Calculated properties

Formula	Space group	System	Functional	Result
Hf4ZrTi3O4	Cm	-0.8% biaxial strain in the (010) plane	MACE-MPA-0 (machine-learned potential)	ΔE vs. the undeformed cell 1.773 meV atom⁻¹; average in-plane stress (σxx + σyy)/2 (tensile > 0) -2.508 GPa
CaYSe2	#166	-	SevenNet-l3i5 (machine-learned potential)	Voigt–Reuss–Hill shear modulus 24.91 GPa; E_Hill 65.02 GPa; elastic stiffness c11 86.79 GPa; elastic stiffness c12 33.28 GPa; elastic stiffness c13 45.71 GPa; elastic stiffness c33 77.68 GPa
InGa3S4	#160	pressure: 8 GPa	r2SCAN+D3(BJ)	effective mass of electrons 0.44 m_e
AgCuCoSn	#47	+1.5% shear deformation between [010] and [100]	HSE	wavenumber of the lowest-lying optical phonon at the Brillouin zone centre (negative if imaginary) 73.49 cm-1